First-principles data

Q: What does r²SCAN+rVV10 give for an O atom (bonded to C and Al) of intact adsorbed Al(OiPr)3 on α-cristobalite SiO2(101) with 4.9 single silanols per nm² (coverage 0.61 per nm²)?
A: The O-C bond distance is 1.41 angstrom, the O-Al bond distance is 1.70 angstrom and the z coordinate relative to the highest non-hydrogen atom of the slab without adsorbate is 2.8 angstrom.